{"compound": "MnNiAl", "space_group": "I4mm", "method": "r²SCAN", "misfit strain ε on the MgAl2O4(001) substrate (optimal simple match with symmetry preserved) [%]": 2.1}